Calculated properties

crystal & symmetry & case & method & remark & result \\
\hline
gaseous MoO2Cl2(OMe2) & - & name: dichloro(dimethyl ether)dioxomolybdenum & binary-encounter-Bethe (BEB) theory on Hartree-Fock orbitals with an ωB97M-V threshold & not checked against measurements; Hartree-Fock's electronic state may differ from DFT's & Maxwellian electron-impact ionization rate coefficient at T_e = 2 eV 1.7e-16 m³/s; Maxwellian electron-impact ionization rate coefficient at T_e = 3 eV 1.9e-15 m³/s; Maxwellian electron-impact ionization rate coefficient at T_e = 5 eV 1.7e-14 m³/s; Maxwellian electron-impact ionization rate coefficient at T_e = 10 eV 1e-13 m³/s \\
decomposition of surface-bound MoO(CH2CHCHCH2) to surface-bound Mo(CH2CHCHCH2) and oxygen adatom on Mo(110) & - & - & harmonic transition-state theory on rev-vdW-DF2 & this method missed its lab check on barriers; close to its periodic image, so may depend on the cell's size; no saddle was found on the path & log₁₀ of the forward rate constant k_f (s⁻¹) at 200 °C 6.1; log₁₀ of the forward rate constant k_f (s⁻¹) at 300 °C 7.5; log₁₀ of the forward rate constant k_f (s⁻¹) at 400 °C 8.5 \\
bare anatase TiO2(101) & - & reaction MoO2Cl* → MoO2* + Cl* (further dissociation; following MoO2Cl2 → MoO2Cl* + Cl*; the grafted Mo is bonded to two O of the surface), 1.16 nm² cell & rev-vdW-DF2//r2SCAN+rVV10 & not checked against measurements & ΔE_rxn 0.08 eV; best-site reaction energy to the product, among the sites sampled -0.14 eV \\
Pd2Si & #189 & nitrogen trapped by the palladium vacancy, the lowest of the inequivalent Pd sites, N next to 2 Si & PBEsol on rescaled r2SCAN geometries & not checked against measurements & binding energy E_b between the vacancy and the N interstitial (zero-point vibrations omitted, positive if binding is favourable) 0.48 eV; trapping energy of interstitial nitrogen at the vacancy (positive if trapping is favourable, including r2SCAN zero-point energy) 0.46 eV \\
Ru(0001) surface with a monolayer of hydrogen adsorbed at fcc hollow sites & - & O atom (bonded to O, and to 2 Ru of the surface) of intact adsorbed O2, coverage 0.99 per nm² & r2SCAN on r2SCAN+rVV10 geometries & at best metastable, as a reacted form is lower; a bond of the surface opens & initial-state Bader charge of O (no core hole) -0.43 e; Bader charge of O with the core hole (hole charge included) -0.34 e; extra electrons in the adsorbate's Bader volumes with the core hole relative to the ground state (overestimate of charge transfer) 0.82 \\
isolated neutral Mn–Cd atom pair & - & lowest electronic state found, spin-unrestricted & scalar-relativistic MP2 & unlike r2SCAN's & excess of α over β electrons at an interatomic distance of 1.4 Å 5; excess of α over β electrons at an interatomic distance of 1.8 Å 7 \\
SiC & P63mc & 4H polytype, in biaxial tension in (10-10), equal strains in the plane, free along its normal & r2SCAN & past the first instability in r2SCAN & strain energy E_s at biaxial strain ε = 16% 671.6 meV per atom; strain energy E_s at biaxial strain ε = 18% 808.2 meV per atom; strain energy E_s at biaxial strain ε = 20% 947.4 meV per atom; strain energy E_s at biaxial strain ε = 22% 1086.9 meV per atom; strain energy E_s at biaxial strain ε = 24% 1223.9 meV per atom \\
an isolated pair of neutral Rh and Bi atoms & - & lowest electronic state found, classical scattering by the repulsive part of the potential, Bi striking Rh at rest, by laboratory energy & scalar-relativistic r2SCAN & not checked against measurements & nuclear stopping cross-section ε_n at an incident energy of 303 eV 772 eV Å²; nuclear stopping cross-section ε_n at an incident energy of 909 eV 1530 eV Å²; nuclear stopping cross-section ε_n at an incident energy of 3031 eV 2920 eV Å²; nuclear stopping cross-section ε_n at an incident energy of 9092 eV 4910 eV Å² \\
gas-phase reaction ZnH(NMe2) → ZnH + NMe2 & - & - & a collision-limit estimate on r2SCAN-D4//PBE0-D3(BJ) & not checked against measurements & upper limit of log10 k∞ (k∞ in s⁻¹) at 200 °C -11.6; upper limit of log10 k∞ (k∞ in s⁻¹) at 300 °C -6.5; upper limit of log10 k∞ (k∞ in s⁻¹) at 400 °C -2.9 \\
diamond cubic Si & - & Au_Si–Te_Si complex, net spin 1 μB at charge 0 and 0 μB at charge -1 & DD-r2SCAN & - & (-/0) charge transition level above the VBM 0.92 eV; (-/0) charge transition level below the CBM 0.23 eV \\
amorphous In-Ga-O (In:Ga = 3:1) & - & - & DD-RSH-CAM (Thomas-Fermi range) & a learned potential made the glass; this method's gaps are too wide, to judge by measurements; larger cells give narrower gaps & calculated energy gap including band-tail states 3.71 eV \\
CH2NH2* dissociation into CH2NH* + H* on ScSi(010) (Sc/Si termination, c < a < b setting) & - & - & r2SCAN+rVV10//rev-vdW-DF2 & not checked against measurements & reaction energy with each species adsorbed separately -0.01 eV \\